PBEsol ΔSCF on r2SCAN+rVV10 geometries run on hydroxylated m-HfO₂(001) slab with 7.6 bridge-bonded OH per nm² of surface, surface Hf atom (bonded to 6 O, and to O of the adsorbate; 1.0 Å below the adsorbate-free surface's top heavy atom) beside reacted acetylacetone (enol) (split into C5H7O2 (on Hf) and H (on O)), coverage = 0.95/nm2 (remark: its lab check passed, but had no case like this; its calibration, in a metal, may not carry over; other products may be lower; less sure for a transition metal in a compound) finished: core-level Hf 4f7/2 binding energy (from the vacuum level of the adsorbate-free surface, calibrated to one measured line) = 21.29 eV
CCSD(T)//ωB97X-D3(BJ) run on gas-phase dissociative ionization e⁻ + BMeF → BMe + F⁺ + 2 e⁻ (remark: not checked against measurements) finished: thermochemical threshold energy at 0 K = 23.18 eV
rev-vdW-DF2//r2SCAN+rVV10 run on monoclinic ZrO₂(1̄11), hydroxylated (4.5 bridging OH per nm²), reaction O-H* + Ru(tmm)(CO)3 → O-Ru(CO)3(tmm·H)* (Ru(tmm)(CO)3 = tricarbonyl(trimethylenemethane)ruthenium) at a full inhibitor layer of trimethoxy(propyl)silane (bound by Si(nPr)(OMe)3 + H* → SiC5H13O2* + CH4O; 2.3 per nm²), A = 1.33 nm² per cell (remark: not checked against measurements; from a constrained structure, not a true saddle) finished: transition-state energy (relative to the separated reactants) = 3.38 eV, activation barrier (from the adsorbed state) = 3.77 eV, shift of the transition-state energy by the inhibitor (inhibited less uninhibited surface, each at its best site) = 2.99 eV
ωB97M-V/SMD//B3LYP-D4 run on first intermediate in the aqueous cleavage of the Sb-O bond of Sb(OH)2-OSb(OH)2 (a cluster model of the native oxide of a III-V compound of Sb) by HF, 3 further explicit waters, etchant at 1 mol/L, associative path; at this point: adduct finished: Sb-O Wiberg bond order (bond to the leaving group) = 0.53, intrinsic atomic orbital charge on the central Sb = 1.61 e, intrinsic atomic orbital charge on the leaving O = -1.01 e, Sb-F Wiberg bond order (new bond) = 0.32